ZrMnZnCu3 (space group R3m) | DFT-LDA | energy relative to the composition-weighted average of ZrMnZn<sub>4</sub> and ZrMnCu<sub>4</sub> in their F-43m forms -14.33 meV atom⁻¹